A C atom (in C2H6N; bonded to 3 H and N; one of 2 alike) of the adsorbed product of the step Hf(NMe2)4 → Hf(NMe2)3* + NMe2* on bare Rh(111) surface (areal coverage of 1.01 per square nanometer) was studied in PBEsol ΔSCF on r2SCAN+rVV10 geometries (remark: not checked against measurements; the product may have lower forms), where its core-level C 1s binding-energy shift (relative to C bonded to 3 H and N in gaseous Hf(NMe2)4, a mean over 8 such atoms, after adding the adsorbate-free surface's work function) equals -0.51 eV.

A Lu–vacancy defect pair (Lu(Hf)–v(O)) in baddeleyite-type hafnium oxide (lowest-energy structure taken separately for each charge) was studied in DD-r2SCAN (remark: its two charges lie on unlike sites or axes; not checked against measurements), where its (-/0) acceptor level above the valence band equals 5.09 eV, its d(E_T − E_V)/dp, 0/-1 level equals 8 meV/GPa and its rate of change with pressure of E_C − E_T for the (0/-1) level equals 0 meV/GPa.

An In atom (bonded to 6 O at 2.11 to 2.32 Å; 4.3 Å from the defect's centre; 2.1 Å into the amorphous In2O3 from the interface) at an In vacancy with added 3 H (charge +6; 3.0 Å into the amorphous In2O3 from the interface) in a stack of a-HfO2/a-In2O3 stack was studied in r2SCAN ΔSCF on HSE06 geometries (remark: atoms' shifts narrowly missed their lab check; one small model of the interface; includes a wider rearrangement of the stack; an unsure alignment), where its In 3d chemical shift from the average binding energy in the bulk-like region of the amorphous In2O3 in the absence of the defect equals 0.53 eV.

Within r2SCAN+rVV10, a B atom (in B2H5; bonded to 3 H and B, and to N of the surface; B-B 1.85 Å, B-surface N 1.54 Å) of reacted B2H6 (split into B2H5 (on N and Si) and H (on Si)) on bare β-Si3N4(0001) (coverage 0.67 per nm²) (remark: the surface is metastable, as it has a lower form; other products may be lower) is found to have a shortest B–H bond length of 1.18 Å, a max. B-H bond distance of 1.31 Å and a perpendicular height above the outermost heavy atom of the adsorbate-free substrate of 0.9 Å.

Cl on O's site in amorphous Ga-Zn oxide (Ga:Zn = 1:1) (at an O site originally bonded to Ga at 1.85 Å, Ga at 1.89 Å, Zn at 1.97 Å) was studied in HSE06 (relaxed in HSE06) (remark: a learned potential made the glass; not checked against measurements; one site in one model), where its reaction energy for filling the oxygen vacancy with ½Cl2 (charge state 0 → +1, Fermi level at the CBM, negative if favorable) equals -1.55 eV and its reaction energy for filling the oxygen vacancy with ½Cl2 (charge state +2 → +1, Fermi level at the CBM, negative if favorable) equals -1.98 eV.

the bond-breaking step CH3OH* → CH3O* + H* on fluorine-precovered ruthenium (0001), 11.8 F nm⁻² (lateral cell area: 1.02 nm²) was studied in RPBE//rev-vdW-DF2 (remark: not checked against measurements), where its ΔE_r (each adsorbed species calculated separately) equals 1.17 eV.

polar orthorhombic (Pca21) HfO2 with La on 9.38% of the cation sites and V on 9.38% of the cation sites (fully relaxed, single Hf26La3V3O64 SQS) was studied in DFT (LDA), where its average clamped static dielectric constant equals 29.3, its static dielectric constant along the long a axis at fixed strain equals 24.3, its clamped static relative permittivity along b equals 30.4 and its static dielectric tensor component ε_33 at fixed strain, with 3 along the polar axis c equals 33.2.

Within ωB97M-V/SMD//B3LYP-D4, the aqueous cleavage of the W-O bond of WO2(OH)-OWO2OH (a cluster model of WO3) by HF2⁻ (3 further explicit waters, etchant at 1 mol/L, a path on which the metal first binds the new group) (remark: this method missed its lab check; the metal has fewer neighbors than in many solids, so may react far more easily than its film; the metal may hold too few waters; ωB97M-V's barriers on metals are below measured ones; forms with a further bridge, which can be much lower, were left out) is found to have a Gibbs free energy barrier at 25 °C (largest rise from the reactants or any preceding minimum) of 52.7 kJ/mol and a log₁₀(k_TST/s⁻¹) per bond (25 °C, [etchant] = 1 M) of 3.6.

Within DFT-r2SCAN, an O vacancy filled by one H in amorphous Ga-Sn-Zn oxide, Ga:Sn:Zn atomic ratio 1:2:4 (charge state -1, H bonded to Ga (1.55 Å), closest O 2.75 Å away from H) (remark: a learned potential made the glass; this method's wavenumbers just missed their lab check) is found to have a top harmonic frequency among the H vibrations of 1968 cm^-1 and a Bader charge of H of -0.41 e.

A Si-vacancy complex (Si(C)–v(C)) in cubic diamond (carbon) (charge 0, spin 1, about D3d symmetry, nucleus: C with 4 C at 1.54 to 1.56 Å, 2.49 Å from the atom with the most spin, mean of 6 alike) was studied in r2SCAN on HSE06 geometries, where its spin density integrated over the atom's Voronoi cell equals 0.015 electrons.

Within rev-vdW-DF2, atomic C coadsorbed with 6.2 preadsorbed Br atoms per nm² on Mo(110) (lateral cell area: 1.12 nm²) (remark: this method missed its lab check on clean surfaces) is found to have a formation energy referenced to gas-phase CH4 and H2 of 0.95 eV and a change in adsorption energy relative to the clean surface (positive = weaker binding) of 0.08 eV.

Within PBEsol ΔSCF on r2SCAN+rVV10 geometries, a C atom (in CO; bonded to O, and to 4 Cu of the surface) of the adsorbed product of the step CoCp(CO)2 → Co(C5H5)(CO)* + CO* on bare Cu(100) surface (areal coverage of 0.99 per square nanometer) (remark: not checked against measurements; the product may have lower forms) is found to have a C 1s CLS (ref. C bonded to O and Co in gaseous Co(C5H5)(CO)2, work function of the adsorbate-free surface added) of -2.51 eV.

Within HSE06 on r2SCAN geometries, an O atom (bonded to 2 In, 1 Ga and 1 Zn at 1.95 to 2.34 Å) in amorphous In-Ga-Zn oxide (In:Ga:Zn = 2:3:1) (defect-free, quenched sample 7) (remark: such values missed their lab check; a learned potential made the glass) is found to have a ¹⁷O quadrupole coupling C_Q (eQV_zz/h) of 2.83 MHz.

Within HSE06 on r2SCAN geometries, a Zn atom (bonded to 4 O; to 5 O without the defect; 2.76 Å from the defect) at interstitial H (charge +1; as a hydroxyl; nearest metals Zn at 2.4 Å, Ga at 2.7 Å, Zn at 2.8 Å, Ga at 2.8 Å and Zn at 2.9 Å) in a-InGaZnO4 (low density, 5.53 g/cc) (remark: such values missed their lab check; a learned potential made the glass) is found to have a ⁶⁷Zn C_Q of 30.1 MHz.

Within DD-PBE0 on HSE06 geometries, Tc substituting for Mg (Tc(Mg)) in B1 magnesium oxide (charge +3, spin 1, about D4h symmetry, nucleus: O with 1 Tc at 2.01 Å and 5 Mg at 2.16 to 2.28 Å, 2.01 Å from the atom with the most spin, mean of 2 alike) is found to have an a_iso(¹⁷O) of -3.76 MHz, a uniaxial hyperfine constant b of the oxygen-17 nucleus (A∥ = a + 2b) of 4.74 MHz, a ¹⁷O quadrupolar coupling constant C_Q of -3.56 MHz and a spin density integrated over the atom's Voronoi cell of 0.100 electrons.

Within HSE06 on r2SCAN geometries, an In atom (bonded to 5 O at 2.03 to 2.49 Å) in amorphous In-Ga-O with In:Ga = 1:1 (quenched structure 7, no defects) (remark: such values missed their lab check, which had only other elements; a learned potential made the glass) is found to have an indium-115 quadrupolar coupling C_Q of 269 MHz.

Within DFT-r2SCAN, Mo diffusion by exchange with a vacancy in nickel disilicide [Fm-3m, #225] (on the Ni sublattice, in a pair with one Ni vacancy) (remark: not checked against measurements; an upper bound; activation energies built on it missed their lab check) is found to have a migration energy for three-dimensional diffusion of 3.50 eV and an E_saddle,max (solute hops) − E_min (solute–vacancy pair) of 3.18 eV.

Within r2SCAN+rVV10, a free-standing (101) film of 8 cation layers cut from polar orthorhombic (Pca21) Hf0.5Zr0.5O2 (polar axis c, Hf and Zr in alternate planes, with 3 HF taken up on each face per 37 Å² cell) (remark: not checked against measurements; it may have no barrier to the lower form; only metastable) is found to have a mean Bader charge of the cations in cation layer 7 from the face the polarization points toward of 2.69 e and a mean Bader charge of the cations in cation layer 8 from the face the polarization points toward of 2.73 e.

Within LAK with a full core hole on r2SCAN geometries, the mean spectrum of 8 random O atoms in amorphous In-Zn oxide (In:Zn = 2:1) (defect-free, quenched sample 8, 1 eV broadening, energy scale calibrated to ZnO's measured peak) (remark: not checked against measurements; a learned potential made the glass) is found to have a X-ray absorption cross-section σ at O K-edge peak 1 of 2 of 0.83 Mb and an absolute height of the 2nd of 2 peaks in the oxygen K-edge absorption spectrum of 0.74 Mb.

La interstitial in a-ZrSiO4 (averaged over cells with only the lowest-energy site of each counted) was studied in r2SCAN+rVV10 on r2SCAN geometries (remark: not checked against measurements; a learned potential made the glass; charge or spin leaves the guest in some cells), where its (2+/3+) triple donor level above the valence band equals 3.02 eV.

S on Si's site in 4H-SiC [P63mc] (4H polytype, charge -1, spin 1/2, on the quasi-cubic site of Si, about Cs symmetry, nucleus: C with 1 S at 1.87 Å and 3 Si at 1.88 Å, 3.27 Å from the atom with the most spin) was studied in r2SCAN on HSE06 geometries (remark: rough, as it's sensitive to the k-mesh; in a test radical the isotropic part was over 25% off the all-electron value), where its A_iso(¹³C) equals 64.8 MHz and its dipolar ¹³C hyperfine coupling constant T (A∥ = a_iso + 2T) equals 12.7 MHz.

gaseous AlCl(OiPr) (name: chloro(isopropoxo)aluminium) was studied in binary-encounter-Bethe (BEB) theory on Hartree-Fock orbitals with an ωB97M-V threshold (remark: this method missed its lab check), where its peak electron-impact TICS equals 15.0 Å².

the reaction Ti(N(CH3)2)3(Cp)* → Ti(N(CH3)2)3* + (Cp)* on Si-terminated C54-TiSi2(111) precovered with 8.8 Si per nm² (lateral cell area: 1.82 nm²) was studied in harmonic transition-state theory on optB88-vdW//rev-vdW-DF2 (remark: the same calculation in rev-vdW-DF2 missed its lab check on clean surfaces' barriers; the search may have missed a lower arrangement of the layer; may be too fast, as any rise to the separated fragments isn't counted), where its log10 of the forward rate coefficient in s⁻¹ at 200 °C equals 1.6, its log10 of the forward rate coefficient in s⁻¹ at 300 °C equals 3.9, its log10 of the forward rate coefficient in s⁻¹ at 400 °C equals 5.4 and its log10 of the probability of reaction per surface impingement from the gas at 300 °C equals -3.6.

An O atom (bonded to 2 In and 1 Ga; 3.93 Å from the defect) at interstitial H (charge +1; as a hydroxyl; nearest metals Zn at 2.4 Å, Zn at 2.5 Å, Zn at 2.7 Å, Zn at 2.8 Å and Ga at 3.1 Å) in amorphous In-Ga-Zn-O (In:Ga:Zn = 3:1:2) was studied in DFT-r2SCAN (remark: such values missed their lab check; a learned potential made the glass), where its ¹⁷O quadrupole coupling C_Q (eQV_zz/h) equals 4.99 MHz and its quadrupolar asymmetry equals 0.26.

La interstitial in a-CaMgSi2O6 (averaged over cells with only the lowest-energy site of each counted) was studied in DD-PBE0 on r2SCAN geometries (remark: not checked against measurements; a learned potential made the glass), where its (+/3+) transition level above the valence band equals 5.39 eV.

Within RPBE//rev-vdW-DF2, the reaction Ni(CH3C(O)CHC(CH2)O)(acac)* → Ni(acac)* + CH3C(O)CHC(CH2)O* on Al-terminated Ni2Al3(10-11) (acac: acetylacetonate) (remark: this method puts whole depositions too far uphill) is found to have a ΔE_r (each adsorbed species calculated separately) of -1.61 eV.

Within DFT-PBEsol, substitutional Al on Si sites at the (111) twin boundary of MnP-type NiSi (one impurity atom per 1.14 nm²) (remark: not checked against measurements; the cut leaves faces that lie above the crystal's plain ones) is found to have a change in Griffith work of interfacial separation per solute atom (Rice-Wang, negative if embrittling), solute kept at the site where cleavage finds it of -0.08 eV.

diffusion of the pair of substitutional S and a vacancy on Co sites in bulk fluorite CoSi2 was studied in DFT-r2SCAN (remark: not checked against measurements; a path might leave an antisite behind), where its diffusion barrier equals 2.41 eV.

Cu on Al's site in GaAlSb2 [P-4m2] (an ordered alloy) was studied in r2SCAN+rVV10, where its QTAIM charge of the Cu atom with the defect in the -1 charge state equals -0.02 e and its QTAIM charge of the Cu atom with the defect in the -2 charge state equals -0.04 e.

A substitutional Tc atom (Tc(Ge)) in diamond-cubic germanium [Fd-3m, #227] (M_tot = 1 μ_B at q = 0, M_tot = 0 μ_B at q = -1) was studied in HISS (remark: such values missed their lab check), where its emission linewidth at 0 K for electron capture by the 0 charge state equals 0.09 eV and its emission FWHM at 0 K for hole capture in charge state -1 equals 0.09 eV.

Within r2SCAN+rVV10, the reaction Hf-O + HCl → Hf-Cl + H-O of one molecule with one Hf-O bond in non-crystalline HfAl2O5 (for one 2.11 Å Hf–O linkage taken as typical, its attacked Hf having 7 bonds to O and its outgoing O having 2 to Al and 1 to Hf, at 100° and 101° to the linkage) (remark: this method missed its lab check on reaction energies; a learned potential made the glass; other bonds change too; the search is unsure in glasses with a metal; the molecule falls apart with no barrier; the attacked bond doesn't fully break) is found to have a Δ_rG at 25 °C and gas partial pressures of 1 bar each of 2.42 eV, a Δ_rG at 400 °C and gas partial pressures of 1 bar each of 3.03 eV and a Δ_rG at 900 °C and gas partial pressures of 1 bar each of 3.83 eV.

Within harmonic transition-state theory on optB88-vdW//rev-vdW-DF2, the reaction Si2Cl6* → 2 SiCl3* on Co/Si-terminated CoSi(100) precovered with 1.9 (EtCp) per nm² (lateral cell area: 1.56 nm²) (remark: the same calculation in rev-vdW-DF2 missed its lab check on clean surfaces' barriers; the barrier may be far too high, as the top wasn't joined to the reactant; no saddle, as the path falls straight to the products; may be too fast, as any rise to the separated fragments isn't counted) is found to have a log10 of the forward rate coefficient in s⁻¹ at 200 °C of -1.1, a log10 of the forward rate coefficient in s⁻¹ at 300 °C of 1.2, a log10 of the forward rate coefficient in s⁻¹ at 400 °C of 2.7 and a log10 of the probability of reaction per impinging gas molecule at 300 °C, provided the layer does not block it of -2.5.